Computed values

According to ωB97X-D3(BJ), the exchange reaction SnCl4(g) + SiF4(g) → SnCl3F(g) + SiClF3(g) has a length of the newly formed Sn–F bond in the first product of 1.89 Å, a Mayer bond index for the Sn-F bond formed in the first product of 0.87, a Hirshfeld stockholder charge on the first product's tin atom of 0.65 e, a Si-Cl distance (new bond, second product) of 2.00 Å, a Mayer bond order of the second product's new silicon–chlorine bond of 1.28 and a charge on the silicon centre in the second product by Hirshfeld partitioning of 0.59 e.